Relaxed structures from a DFT study of CCHCHCHCHC adsorbed on Al/Ru-terminated RuAl(110)

They can include metastable forms and reference structures, such as a clean host or a free molecule. Learned potentials proposed many of the starting structures, and made any amorphous part.

A slab (Al32C6H4Ru32), relaxed in rev-vdW-DF2 with the first 32 atoms held:
74
Lattice="10.3674 0 0 -3.4558 9.7744 0 0 0 25" pbc="T T F"
Ru 0.864 1.222 6
Al 3.456 1.222 6
Ru 6.048 1.222 6
Al 8.639 1.222 6
Al 0 3.665 6
Ru 2.592 3.665 6
Al 5.184 3.665 6
Ru 7.776 3.665 6
Ru -0.864 6.109 6
Al 1.728 6.109 6
Ru 4.32 6.109 6
Al 6.912 6.109 6
Al -1.728 8.553 6
Ru 0.864 8.553 6
Al 3.456 8.553 6
Ru 6.048 8.553 6
Al 0 0 8.116
Ru 2.592 0 8.116
Al 5.184 0 8.116
Ru 7.776 0 8.116
Ru -0.864 2.444 8.116
Al 1.728 2.444 8.116
Ru 4.32 2.444 8.116
Al 6.912 2.444 8.116
Al -1.728 4.887 8.116
Ru 0.864 4.887 8.116
Al 3.456 4.887 8.116
Ru 6.048 4.887 8.116
Ru -2.592 7.331 8.116
Al 0 7.331 8.116
Ru 2.592 7.331 8.116
Al 5.184 7.331 8.116
Ru 0.909 1.203 10.233
Al 3.473 1.222 10.24
Ru 6.059 1.248 10.206
Al 8.668 1.234 10.227
Al -0.009 3.64 10.153
Ru 2.592 3.665 10.245
Al 5.192 3.691 10.153
Ru 7.775 3.665 10.206
Ru -0.875 6.083 10.207
Al 1.711 6.109 10.24
Ru 4.275 6.128 10.233
Al 6.883 6.097 10.228
Al -1.741 8.537 10.2
Ru 0.864 8.553 10.248
Al 3.469 8.569 10.2
Ru 6.048 8.553 10.211
Al 5.289 0.028 12.239
Al -0.105 7.304 12.239
Al 1.763 2.447 12.333
Ru -0.792 2.553 12.307
Ru 5.976 4.777 12.307
Al 3.421 4.884 12.334
Al 8.529 4.937 12.35
Ru 7.7 7.364 12.292
Ru 4.395 9.741 12.291
Al 0.018 0.078 12.366
Al 7.022 2.394 12.35
Ru 4.397 2.473 12.44
Ru 0.786 4.857 12.44
Al 5.165 7.252 12.366
Ru 2.569 7.383 12.477
Ru -0.841 9.723 12.477
C 3.652 1.287 13.688
C 1.53 6.045 13.687
C 1.606 8.394 14.366
C 0.123 8.712 14.366
C 3.111 0.296 14.548
C 2.072 7.035 14.548
H -0.476 7.958 14.895
H 2.204 9.148 14.894
H 2.343 0.532 15.293
H 2.838 6.798 15.293

A slab (Al32C6H4Ru32), relaxed in rev-vdW-DF2 with the first 32 atoms held:
74
Lattice="10.3674 0 0 -3.4558 9.7744 0 0 0 25" pbc="T T F"
Ru 0.864 1.222 6
Al 3.456 1.222 6
Ru 6.048 1.222 6
Al 8.639 1.222 6
Al 0 3.665 6
Ru 2.592 3.665 6
Al 5.184 3.665 6
Ru 7.776 3.665 6
Ru -0.864 6.109 6
Al 1.728 6.109 6
Ru 4.32 6.109 6
Al 6.912 6.109 6
Al -1.728 8.553 6
Ru 0.864 8.553 6
Al 3.456 8.553 6
Ru 6.048 8.553 6
Al 0 0 8.116
Ru 2.592 0 8.116
Al 5.184 0 8.116
Ru 7.776 0 8.116
Ru -0.864 2.444 8.116
Al 1.728 2.444 8.116
Ru 4.32 2.444 8.116
Al 6.912 2.444 8.116
Al -1.728 4.887 8.116
Ru 0.864 4.887 8.116
Al 3.456 4.887 8.116
Ru 6.048 4.887 8.116
Ru -2.592 7.331 8.116
Al 0 7.331 8.116
Ru 2.592 7.331 8.116
Al 5.184 7.331 8.116
Ru 0.869 1.218 10.201
Al 3.45 1.217 10.214
Ru 6.048 1.218 10.225
Al 8.655 1.244 10.185
Al -0.016 3.643 10.185
Ru 2.59 3.67 10.227
Al 5.188 3.67 10.214
Ru 7.77 3.669 10.202
Ru -0.86 6.11 10.225
Al 1.706 6.081 10.191
Ru 4.292 6.129 10.232
Al 6.908 6.104 10.214
Ru 0.894 8.532 10.233
Al -1.725 8.56 10.214
Al 3.475 8.582 10.191
Ru 6.043 8.553 10.227
Al -0.001 0.007 12.34
Ru 2.578 0.009 12.317
Al 5.123 0.029 12.343
Ru -0.863 2.443 12.307
Al 1.721 2.443 12.341
Ru 4.325 2.439 12.307
Al 6.922 2.433 12.346
Al 3.524 4.846 12.345
Al -1.715 4.88 12.346
Ru 6.072 4.87 12.316
Ru -2.586 7.327 12.307
Al 5.246 7.28 12.345
Al -0.048 7.379 12.343
Ru 0.902 4.932 12.4
Ru 2.6 7.325 12.427
Ru 4.29 9.723 12.4
C 1.873 6.042 13.725
C 3.573 8.434 13.725
C 1.853 5.82 15.115
C 3.777 8.525 15.114
H 1.264 4.958 15.456
H 4.399 9.365 15.455
C 2.481 6.543 16.124
C 3.3 7.695 16.124
H 2.302 6.143 17.127
H 3.62 7.996 17.126

A slab (Al32C6H4Ru32), relaxed in rev-vdW-DF2 with the first 32 atoms held:
74
Lattice="10.3674 0 0 -3.4558 9.7744 0 0 0 25" pbc="T T F"
Ru 0.864 1.222 6
Al 3.456 1.222 6
Ru 6.048 1.222 6
Al 8.639 1.222 6
Al 0 3.665 6
Ru 2.592 3.665 6
Al 5.184 3.665 6
Ru 7.776 3.665 6
Ru -0.864 6.109 6
Al 1.728 6.109 6
Ru 4.32 6.109 6
Al 6.912 6.109 6
Al -1.728 8.553 6
Ru 0.864 8.553 6
Al 3.456 8.553 6
Ru 6.048 8.553 6
Al 0 0 8.116
Ru 2.592 0 8.116
Al 5.184 0 8.116
Ru 7.776 0 8.116
Ru -0.864 2.444 8.116
Al 1.728 2.444 8.116
Ru 4.32 2.444 8.116
Al 6.912 2.444 8.116
Al -1.728 4.887 8.116
Ru 0.864 4.887 8.116
Al 3.456 4.887 8.116
Ru 6.048 4.887 8.116
Ru -2.592 7.331 8.116
Al 0 7.331 8.116
Ru 2.592 7.331 8.116
Al 5.184 7.331 8.116
Ru 0.849 1.222 10.226
Al 3.451 1.249 10.218
Ru 6.056 1.21 10.214
Al 8.636 1.192 10.23
Ru 7.772 3.624 10.176
Al -0.001 3.681 10.23
Ru 2.554 3.701 10.241
Al 5.158 3.663 10.201
Ru -0.848 6.104 10.225
Al 1.728 6.132 10.245
Ru 4.324 6.108 10.214
Al 6.929 6.108 10.237
Al -1.714 8.536 10.233
Al 3.463 8.543 10.168
Ru 6.054 8.537 10.246
Ru 0.885 8.586 10.17
Al 8.488 4.725 12.215
Ru 2.597 0.051 12.304
Al 6.846 2.436 12.287
Al 1.742 2.478 12.323
Ru 4.305 2.486 12.321
Ru 5.962 4.862 12.295
Ru 2.716 7.444 12.306
Al 0.187 7.499 12.259
Al -3.378 9.656 12.308
Al 5.168 0.062 12.354
Ru -0.847 2.396 12.425
Al 3.365 4.945 12.367
Al 5.309 7.307 12.372
Ru 0.716 4.952 12.535
Ru -2.368 7.214 12.473
Ru 4.334 9.749 12.475
C -0.954 6.152 13.441
C 8.674 1.083 13.731
C -1.018 3.33 14.421
C -0.078 5.676 14.47
C 9.5 1.897 14.555
H 8.346 3.748 14.579
C 0.099 4.267 14.645
H -0.022 1.463 15.106
H 0.525 6.375 15.06
H 0.924 3.93 15.283

A slab (Al32C6H4Ru32), relaxed in rev-vdW-DF2 with the first 32 atoms held:
74
Lattice="10.3674 0 0 -3.4558 9.7744 0 0 0 25" pbc="T T F"
Ru 0.864 1.222 6
Al 3.456 1.222 6
Ru 6.048 1.222 6
Al 8.639 1.222 6
Al 0 3.665 6
Ru 2.592 3.665 6
Al 5.184 3.665 6
Ru 7.776 3.665 6
Ru -0.864 6.109 6
Al 1.728 6.109 6
Ru 4.32 6.109 6
Al 6.912 6.109 6
Al -1.728 8.553 6
Ru 0.864 8.553 6
Al 3.456 8.553 6
Ru 6.048 8.553 6
Al 0 0 8.116
Ru 2.592 0 8.116
Al 5.184 0 8.116
Ru 7.776 0 8.116
Ru -0.864 2.444 8.116
Al 1.728 2.444 8.116
Ru 4.32 2.444 8.116
Al 6.912 2.444 8.116
Al -1.728 4.887 8.116
Ru 0.864 4.887 8.116
Al 3.456 4.887 8.116
Ru 6.048 4.887 8.116
Ru -2.592 7.331 8.116
Al 0 7.331 8.116
Ru 2.592 7.331 8.116
Al 5.184 7.331 8.116
Ru 0.86 1.221 10.227
Al 3.46 1.228 10.214
Ru 6.078 1.202 10.233
Al 8.66 1.253 10.19
Al 0.017 3.686 10.186
Ru 2.596 3.662 10.201
Al 5.178 3.661 10.214
Ru 7.776 3.661 10.225
Ru -0.868 6.112 10.201
Al 1.711 6.088 10.187
Ru 4.319 6.114 10.224
Al 6.917 6.113 10.214
Al -1.732 8.546 10.214
Al 3.435 8.522 10.19
Ru 0.868 8.553 10.227
Ru 6.018 8.573 10.233
Ru 2.591 0 12.306
Al 1.726 2.454 12.34
Ru 4.302 2.458 12.317
Al 6.85 2.481 12.337
Al -1.721 4.877 12.346
Ru 0.864 4.887 12.308
Al 3.449 4.898 12.346
Ru 6.047 4.887 12.307
Ru -2.574 7.317 12.317
Al 0.002 7.32 12.34
Al 5.246 7.293 12.336
Ru 7.775 0 12.422
Al 5.129 0.052 12.351
Ru 9.478 2.39 12.402
Ru 2.618 7.385 12.402
Al -3.402 9.723 12.351
C 8.739 1.109 13.724
C 3.346 8.672 13.724
C 8.899 1.223 15.117
C 3.18 8.564 15.116
H 9.617 1.982 15.46
H 2.461 7.807 15.459
C 8.25 0.523 16.13
C 3.823 9.27 16.129
H 8.545 0.835 17.136
H 3.522 8.963 17.136

A slab (Al32C6H4Ru32), relaxed in rev-vdW-DF2 with the first 32 atoms held:
74
Lattice="10.3674 0 0 -3.4558 9.7744 0 0 0 25" pbc="T T F"
Ru 0.864 1.222 6
Al 3.456 1.222 6
Ru 6.048 1.222 6
Al 8.639 1.222 6
Al 0 3.665 6
Ru 2.592 3.665 6
Al 5.184 3.665 6
Ru 7.776 3.665 6
Ru -0.864 6.109 6
Al 1.728 6.109 6
Ru 4.32 6.109 6
Al 6.912 6.109 6
Al -1.728 8.553 6
Ru 0.864 8.553 6
Al 3.456 8.553 6
Ru 6.048 8.553 6
Al 0 0 8.116
Ru 2.592 0 8.116
Al 5.184 0 8.116
Ru 7.776 0 8.116
Ru -0.864 2.444 8.116
Al 1.728 2.444 8.116
Ru 4.32 2.444 8.116
Al 6.912 2.444 8.116
Al -1.728 4.887 8.116
Ru 0.864 4.887 8.116
Al 3.456 4.887 8.116
Ru 6.048 4.887 8.116
Ru -2.592 7.331 8.116
Al 0 7.331 8.116
Ru 2.592 7.331 8.116
Al 5.184 7.331 8.116
Ru 0.857 1.213 10.239
Al 3.453 1.224 10.226
Ru 6.025 1.228 10.219
Al 8.616 1.198 10.186
Al 0.003 3.664 10.226
Ru 2.599 3.676 10.239
Al 5.208 3.689 10.184
Ru 7.8 3.659 10.22
Ru -0.851 6.09 10.219
Al 1.742 6.14 10.184
Ru 4.322 6.113 10.191
Al 6.909 6.11 10.233
Al -1.743 8.523 10.186
Ru 6.044 8.548 10.19
Ru 0.849 8.573 10.219
Al 3.457 8.551 10.232
Ru 7.798 0.024 12.316
Al 1.728 2.447 12.26
Al 6.913 2.441 12.348
Al 3.476 4.917 12.326
Ru 6.022 4.856 12.316
Al 8.578 4.931 12.317
Al -0.002 7.333 12.348
Ru 2.572 7.297 12.315
Al 5.183 7.328 12.334
Ru -2.576 7.362 12.316
Al 1.788 9.731 12.318
Al 6.889 9.744 12.322
Ru 2.588 0.003 12.393
Ru -0.862 2.442 12.391
Ru 4.32 2.445 12.394
Ru 0.865 4.889 12.394
C 3.135 1.453 13.592
C 0.319 3.446 13.592
C 3.104 1.408 15.014
C 0.277 3.391 15.013
H 3.931 0.822 15.44
H -0.559 3.964 15.438
C 2.245 1.951 15.959
C 1.078 2.766 15.958
H 2.544 1.687 16.977
H 0.723 2.951 16.977
